Simulation summary

formula	case	functional	remark	result
nitrogen-containing SiO2 on the (001) surface of silicon	Si atom (bonded to 3 Si at 2.34 to 2.37 Å; 0.0 Å from the defect's centre; 0.3 Å into the Si from the interface) at a Si dangling bond (backed by three Si, a model of the Pb1 centre) (charge -1; 0.3 Å into the Si from the interface) in a stack	r2SCAN ΔSCF on HSE06 geometries	atoms' shifts narrowly missed their lab check; one small model of the interface; the frozen core made Si's shifts 12% too large in test molecules	Si 2p CLS vs. the same atom with the defect absent -1.66 eV
SiO2/4H-SiC structure with polar interfaces	Si atom (bonded to 1 N at 1.67 Å and 3 C at 1.89 to 1.90 Å; bonded to the added N; 5.7 Å into the 4H-SiC from the interface at the Si face (0001) of 4H-SiC) at a C vacancy with 3 N in place of 3 Si beside it (charge -3; 3.8 Å into the 4H-SiC from the interface at the Si face (0001) of 4H-SiC) in a stack	r2SCAN ΔSCF on HSE06 geometries	atoms' shifts narrowly missed their lab check; one small model of the interface; includes a wider rearrangement of the stack; atoms move off their sites; the frozen core made Si's shifts 12% too large in test molecules	Si 2p binding energy shift with respect to the average in the interior of defect-free 4H-SiC -0.87 eV